Simulation summary

[HSE06+D3] HfS2 in R-3m, No. 166, two-dimensional structure, layer count 2: EA = 5.0 eV
[r2SCAN+D4] Ga3N2P(110) surface in Cmc2_1, No. 36, 10.2 Å slab: EA = 3.9 eV
[HISS] Sn3S5Se in P31m, No. 157, two-dimensional structure, 1 layer thick (remark: doubtful): EA = 4.9 eV
[LDA] PbY2Te4(001) surface in C2/m, No. 12, 6.8 Å slab: EA = 5.3 eV